CoSi2, B step (close-packed, with a triangular microfacet) on the (111) surface, fluorite structure, unreconstructed, terrace ending in a whole Si-Co-Si layer, one layer high, from the vicinal (553) surface with terraces 14.1 Å wide, third lowest-energy edge termination in PBEsol at midway chemical potentials, whose least coordinated atom is Co with 4 neighbours, with 1 fewer Si atom per period than the crystal and its terraces would have, mean over the Si atoms with 6 neighbours within 2.76 Å | DFT-PBEsol | atomic shift from the bulk-truncated position perpendicular to the vicinal plane (positive toward the vacuum): -0.08 Å | average bond length change relative to bulk: -1.3 %
Ti:Hf₀.₅Zr₀.₅O₂ in the antipolar Pbca phase, 6.25 cation% Ti, clamped to the polar phase's (001) plane at 0% biaxial strain, in its own lowest orientation, one quasi-random Hf15Zr15Ti2O64 cell | r²SCAN+rVV10 | effective number of nearest neighbors of Ti: 6.4 | mean bond length of titanium atoms: 2.044 Å | effective number of nearest neighbors of Hf: 6.9 | mean bond length of hafnium atoms: 2.133 Å | effective number of nearest neighbors of Zr: 6.8 | mean bond length of zirconium atoms: 2.144 Å
an adatom of F on free-standing monolayer antimonene (buckled honeycomb) | dielectric-dependent range-separated hybrid r²SCAN (remark: such values missed their lab check) | charge-state transition level (0/+1) referenced to the VBM: 0.60 eV | charge-state transition level (0/+1) under the CBM: 1.93 eV | absolute (+1/0) transition level (vacuum level = 0): -5.03 eV | charge-state transition level (-1/0) referenced to the VBM: 1.26 eV | charge-state transition level (-1/0) under the CBM: 1.27 eV | absolute (0/-1) transition level (vacuum level = 0): -4.37 eV
amorphous multicomponent oxide with In, Ga and Zn cations in a mole ratio of 1:1:2, Zn atom (bonded to 4 O at 1.95 to 2.10 Å), defect-free, quenched sample 6 | HSE06 on r²SCAN geometries (remark: such values missed their lab check; a learned potential made the glass) | zinc-67 quadrupolar coupling C_Q: 24.5 MHz
HfF₄(100), reaction Hf* + 4 F* + Ga(NMe2)3(g) → Hf vacancy + HfF3(NMe2)(g) + GaF(NMe2)2(g) at a top Hf atom (originally bonded to 6 F), 1.52 nm² cell | rev-vdW-DF2//r²SCAN+rVV10 (remark: r2SCAN+rVV10 missed its lab check on which materials etch) | energy of the overall reaction per atom removed: 3.05 eV
a free-standing (111) film of 5 cation layers cut from polar orthorhombic (Pca21) ZrO2, polar axis c, with 2 × (OH⁻ added on the positive face and H⁺ added on the negative face) per 46 Å² cell | one-shot HSE06 on r²SCAN+rVV10 orbitals and geometries (remark: not checked against measurements; includes the effect of the field from its faces' net charge) | surface excess energy per unit area relative to the parent crystal and gaseous H₂O at 0 K, averaged over both sides: 0.736 J m-2 | formation energy relative to monoclinic P21/c bulk and gas-phase H₂O at 0 K: 272.5 meV per cation | energy of reaction of the pristine film with H₂O, per charge pair formed on its faces (negative if exothermic): -1.455 eV
AlN (wurtzite), Zn content 4.17% and Ge content 4.17% of cation sites, stress-free, one quasi-random Al44Zn2Ge2N48 cell, single domain | DFT (LDA) (remark: the same calculation in r2SCAN+rVV10 missed its lab check) | piezoelectric tensor component d33: 5.6 pm/V | piezoelectric tensor component d31: -2.4 pm/V | piezoelectric tensor component d15: -3.3 pm/V | substrate-clamped piezoelectric response d33,f along c: 4.20 pm/V
zinc-blende InP (F-43m), Ti migration by the vacancy mechanism, path: the lowest for long-range travel, on In's site, paired with a vacancy of In, charge -2 | DFT-r2SCAN (remark: this method missed its lab check) | migration barrier at a hydrostatic volumetric strain of -1.5%: 1.540 eV | migration barrier at a hydrostatic volumetric strain of +1.5%: 1.522 eV | lowest migration barrier over all orientations under -2% biaxial strain in the (001) plane: 1.421 eV | lowest migration barrier over all orientations under +2% biaxial strain in the (001) plane: 1.411 eV | migration energy at -1% strain under uniaxial stress along [110], most favorable orientation: 1.490 eV | migration energy at +1% strain under uniaxial stress along [110], most favorable orientation: 1.504 eV
dissociation of adsorbed RuH(PF₂) into adsorbed Ru(PF₂) and H on Ru(0001) | r²SCAN+rVV10//rev-vdW-DF2 (remark: the same calculation in rev-vdW-DF2 missed its lab check) | barrier height from the adsorbed reactant to the transition state: 0.11 eV
amorphous SiO₂ with 4.1 OH/nm², reaction O-H* + Ru(tmm)(CO)3 → O-Ru(CO)3(tmm·H)* (Ru(tmm)(CO)3 = tricarbonyl(trimethylenemethane)ruthenium) at a full inhibitor layer of trimethoxy(phenyl)silane (bound by SiPh(OMe)3 + H* → SiC8H11O2* + CH4O; 2.1 per nm²), less one molecule per cell,, 1.45 nm² cell, gas at 10 Pa | transition-state theory on r²SCAN+rVV10 (remark: not checked against measurements; from a constrained structure, not a true saddle; one patch of a glass that a learned potential made; the product can fall back, so it assumes a further step that takes 1 s; the reference layer relaxed to a lower form; the slab has a lower form; with estimated vibrations) | log10 of the net rate per site in s⁻¹ at 150 °C, for this reaction in the absence of competing ones: -11.8 | log10 of the net rate per site in s⁻¹ at 250 °C, for this reaction in the absence of competing ones: -10.0 | log10 of the net rate per site in s⁻¹ at 350 °C, for this reaction in the absence of competing ones: -10.2
pristine m-HfO₂(1̄11) surface, band of the C-H stretch of CH3 bonded to N (the highest in wavenumber of 3 such; one mode per cell) at the reacting site after the step SiMe3(NMe2) → SiMe3* + NMe2*, 1.3 nm² cell | rev-vdW-DF2 (remark: such values missed their lab check in r2SCAN+rVV10; the product may have lower forms) | harmonic vibrational frequency: 3081 cm^-1
MgO (Fm3̄m, no. 225), in tension along [111], other stresses relaxed | DFT-r2SCAN (remark: past the first instability in r2SCAN; on a coarse k-mesh that may miss the band edges) | energy gap Eg at the strain of maximum r2SCAN stress: 0.00 eV
polar orthorhombic (Pca21) HfO2 with Ca on 3.12% of the cation sites and compensating vacancies on 1.56% of the O sites, (111) film at -3% biaxial strain, one quasi-random Hf31CaO63 cell, single domain, axis 1 the long one and 3 along the polarization as counted from fluorite | DFT-PBEsol (remark: not checked against measurements) | e33 piezoelectric coefficient: -1.96 C/m² | e31 piezoelectric coefficient: -0.92 C/m² | e32 piezoelectric coefficient: -1.66 C/m² | e15 piezoelectric coefficient: -0.07 C/m² | e24 piezoelectric coefficient: 0.72 C/m²
gaseous GaH2(OMe)⁻, doublet, anion of: dihydrido(methoxo)gallium | ωB97X-D3(BJ) | integrated spin density on the MeO moiety (Hirshfeld partitioning): 0.09
amorphous WO₃ with an OH density of 4.1 nm⁻², as a model of native W oxide, reaction O-[C4H13NSi]* + HfCl4 → O-HfCl3* + [C4H13NSi]Cl at a full inhibitor layer of bis(dimethylamino)dimethylsilane (bound by SiMe2(NMe2)2 + 2 H* → SiC4H13N* + C2H7N; 2.0 per nm²), less one molecule per cell,, 1.46 nm² cell | optB88-vdW//r²SCAN+rVV10 (remark: not checked against measurements; one patch of a glass that a learned potential made; the product isn't quite the equation's) | saddle-point energy relative to the isolated reactants: 1.23 eV | reaction barrier from the adsorbed state: 3.26 eV | reaction energy before product desorption, relative to the separated reactants: -0.53 eV
amorphous Al₂O₃ layer between (001)-oriented TiN electrodes with an additional 5.2 oxygen atoms per square nanometre, O atom (bonded to 2 Al at 1.82 to 2.02 Å and 1 Ti at 1.86 Å; bonded to the added Al; 2.0 Å into the amorphous Al2O3 from the electrode's outer plane) at Al on Ti's site (2.0 Å into the amorphous Al2O3 from the electrode's outer plane) in a stack | PBEsol ΔSCF on r²SCAN geometries (remark: atoms' shifts narrowly missed their lab check; one small model of the interface; the stack has a lower, rebuilt form; includes a wider rearrangement of the stack; atoms move off their sites) | O 1s binding energy shift with respect to the same atom without the defect: 0.88 eV | O 1s chemical shift due to initial-state effects, relative to the same atom in the defect-free system: 0.26 eV | final-state (screening) contribution to the O 1s binding energy shift relative to the same atom in the defect-free structure: 0.62 eV